InGa₂N₃ (P3m1), under biaxial strain of -2% in the (0001) plane
functional: GFN1-xTB (tight binding)
volume per atom: 13.9 Å^3/atom